Computed values

formula & symmetry & system & method & remark & result \\
\hline
Mg2GaSbN4 & Pmn21 & Co substituting for Ga, 1 in 4 & DFT-PBEsol & - & net spin magnetisation per cell 4 Bohr magnetons; largest local magnetic moment (spin contribution) 2.516 Bohr magnetons \\
AgC4NH3I & P-1 & neutral vacant I site (VI), simulation box of 60 atoms & rVV10 & - & net spin magnetisation per cell 1 Bohr magnetons; largest local magnetic moment (spin contribution) 0.038 Bohr magnetons \\
Cd4S3Te & Pm & neutral vacant Cd site (VCd) (site 2 of 4), simulation box of 32 atoms & TM & doubtful & net spin magnetisation per cell 0.285 Bohr magnetons; largest local magnetic moment (spin contribution) 0.038 Bohr magnetons \\
silver thioaluminate (AgAlS2) & P3m1 & Fe at the Ag position (FeAg), 1/9 substitution & DFT (LDA) & - & net spin magnetisation per cell 3 Bohr magnetons; largest local magnetic moment (spin contribution) 2.973 Bohr magnetons \\
Fr2AgAuCl6 & I4/mmm & neutral Ag interstitial, 30-atom cell & DFT-PBEsol & doubtful: the moment doesn't fit the electron count, so bands are partly filled on this k-mesh & net spin magnetisation per cell 0.539 Bohr magnetons; largest local magnetic moment (spin contribution) 0.088 Bohr magnetons \\
CoLa & P6_3/mmc & neutral Co-on-La antisite (CoLa), simulation box of 32 atoms & DFT (r2SCAN) & doubtful: the cell, or its vacuum, may be too small for this result & net spin magnetisation per cell 10.77 Bohr magnetons \\
Cd3ZnS2Te2 & Pmm2 & neutral Te-on-Cd antisite (next to 4 S), 32-atom cell & DFT-PBEsol & - & net spin magnetisation per cell 2 Bohr magnetons; largest local magnetic moment (spin contribution) 0.626 Bohr magnetons \\
Mo4S5Te3 & Pm & neutral Mo-on-Te antisite (MoTe) (site 1 of 3), simulation box of 24 atoms & r2SCAN+D3(BJ)-ATM & - & net spin magnetisation per cell 2 Bohr magnetons; largest local magnetic moment (spin contribution) 1.828 Bohr magnetons \\
MnCaGe2O7 & C2 & neutral Mn-on-Ge antisite (MnGe), simulation box of 33 atoms & DFT (r2SCAN) & - & net spin magnetisation per cell 12 Bohr magnetons; largest local magnetic moment (spin contribution) 2.760 Bohr magnetons \\
vacancy-ordered double perovskite Rb2ZrCl6 & Fm-3m & neutral Rb vacancy, 36-atom cell & DFT-PBEsol & doubtful & net spin magnetisation per cell 0.995 Bohr magnetons \\
SnHfO4 & Pmmm & Bi at the Hf position (BiHf) (site 2 of 2), 1/4 substitution & r2SCAN+rVV10 & doubtful & net spin magnetisation per cell 0.495 Bohr magnetons; largest local magnetic moment (spin contribution) 0.087 Bohr magnetons \\
reidite (zirconium(IV) silicate) & - & Sb at the Si position (SbSi), 1/8 substitution & r2SCAN+rVV10 & - & net spin magnetisation per cell 1 Bohr magnetons; largest local magnetic moment (spin contribution) 0.179 Bohr magnetons \\